Computed values

Al3PdIr2Zr3 (P-62m) | DFT-r2SCAN | N(E) within ~0.2 eV of E_F: 0.383 states/eV per atom
NpYSb2 (P4/mmm) | DFT (LDA) | N(E) within ~0.2 eV of E_F: 2.683 states/eV per atom | average Fermi velocity: 0.818 10⁵ m/s | spin polarization P close to the Fermi level: 93.62 % | largest local magnetic moment (spin contribution): 3.699 μB
RuAg(11-20) slab (R-3m), 5.4 Å thin film | DFT-PBEsol | N(E) within ~0.2 eV of E_F: 1.445 states/eV per atom
Ni2PdCo2(110) slab (I4/mmm), 7.2 Å thin film | DFT-PBEsol | N(E) within ~0.2 eV of E_F: 1.310 states/eV per atom | spin polarization P close to the Fermi level: -73.48 % | largest local magnetic moment (spin contribution): 1.993 μB